Computed values

the aqueous cleavage of the Si-N bond of Si(NH2)2(OH)-NHSiH3 (a cluster model of silicon nitride) by HO2⁻ (keeping its O-O bond) (3 further explicit waters, etchant at 1 mol/L, associative path) was studied in ωB97M-V/SMD//B3LYP-D4 (remark: this method missed its lab check; ωB97M-V's Si-N barriers are far below those from measured etch rates), where its Gibbs free energy of activation ΔG‡ at 25 °C for the greatest climb from the reactants or any previously reached minimum equals 45.5 kJ mol⁻¹, its decadic logarithm of the Eyring–Polanyi rate per bond in s⁻¹ at 25 °C with etchant at 1 mol dm⁻³ equals 4.8 and its log_10 of the per-bond second-order Eyring rate constant (M⁻¹ s⁻¹) at 25 °C in the dilute limit equals 4.8.
an adlayer of SiH3 on Cu(111) (0.9 nm² cell) was studied in r²SCAN+rVV10//rev-vdW-DF2, where its adsorbate formation energy averaged over the layer, 7.8 nm⁻², with chemical potentials set by SiH4(g) and H2(g) equals -0.51 eV.
Within transition-state theory on r²SCAN-D4//PBE0-D3(BJ), the gas-phase reaction SiCl3(StBu) → SiCl3(SH) + Me2C=CH2 (remark: not checked against measurements) is found to have a base-10 logarithm of the high-pressure limiting rate constant (in s⁻¹) at 200 °C of -3.1, a base-10 logarithm of the high-pressure limiting rate constant (in s⁻¹) at 300 °C of -0.1 and a base-10 logarithm of the high-pressure limiting rate constant (in s⁻¹) at 400 °C of 2.1.
Within RPBE ΔSCF on r²SCAN+rVV10 geometries, a B atom (bonded to 4 H and B) of intact adsorbed B2H6 on clean NiSi(010) (Pnma setting, b the shortest axis) (adsorbed at an areal density of 0.89/nm²) (remark: not checked against measurements; the thin slab distorts; the surface is metastable, as it has a lower form; at best metastable, as a reacted form is lower; a bond of the surface opens) is found to have a B 1s binding energy shift with respect to B bound to 4 H and another B in gaseous B2H6 (adsorbate-free surface's work function added) of -3.17 eV.